Computed values

[vdW-DF] Ge4Se3Te (space group Pm), neutral Se-on-Te antisite, 32-atom cell, from the pure elements (remark: doubtful: it includes the strain energy of another functional's geometry): E_f = -0.74 eV
[PBEsol+D3] Ga2SeS, As substituting for S in a sheet, 1 in 8: net spin magnetisation per cell = 1 μB, largest local spin magnetic moment μ_spin = 0.174 μB
[HSE06] Mg2Zn2Al, (100) film, about 13 Å thick (on the ordered crystal's own axes), with Ca for the outermost Mg: average DOS within approximately ±0.2 eV of the Fermi level = 0.352 states/eV per atom
[r2SCAN+SOC] tetragonal Sr8BiSb5 (space group I-4), neutral Sr vacancy (VSr) (site 2 of 2), 28-atom cell: average DOS within approximately ±0.4 eV of the Fermi level = 0.708 states/eV per atom
[BEEF-vdW] monoclinic Sn2CdHgSe4 (space group Pm): calculated band gap = 0.67 eV
[HSE06] hexagonal AuRhO2 (space group P6_3/mmc): calculated band gap = 1.73 eV
[HSE06] Zr5Se4 (space group I4/m), (110) surface, 14.6 Å film: calculated band gap = 0.00 eV
[PBEsol] Cs5CuBi2 (space group R-3m): atomic volume = 44.5 Å3/atom
[rev-vdW-DF2] ScAlN2 (space group Pmc21), Hg substituting for Al, 1 in 8 (remark: doubtful: it includes the strain energy of another functional's geometry): substitutional energy = 6.07 eV
[r2SCAN] monoclinic calcium monoaluminate (CaAl2O4) (space group P2_1/m), Re-for-Al substitution (ReAl) (site 1 of 2), 1 in 8 (remark: doubtful: the result may have an error that comes from the set-up or the analysis): largest local spin magnetic moment μ_spin = 1.138 μB
[HISS] Cu3Au-type TiIr3(311) surface, 6.9 Å film: work function φ = 4.54 eV
[LDA] Cs4BeP2 (space group R-3m), (10-10) surface, 8.6 Å film: calculated Eg (direct) = 0.232 eV
[r2SCAN] orthorhombic V4Ni2P3(010) surface (space group Amm2), 5.2 Å film (remark: doubtful): work function φ = 4.01 eV
[r2SCAN] tetragonal SrScPt2Zn(100) surface (space group I-4m2), 10.4 Å film: average DOS within approximately ±0.2 eV of the Fermi level = 0.422 states/eV per atom
[vdW-DF] orthorhombic Li2RuSnO6(100) surface (space group Pnn2), 4.9 Å film: electron affinity = 5.35 eV
[vdW-DF] In5Al3P7As (space group R3m), neutral As-on-P antisite (site 2 of 7), 64-atom cell, from the pure elements (remark: doubtful: it includes the strain energy of another functional's geometry): E_f = 0.40 eV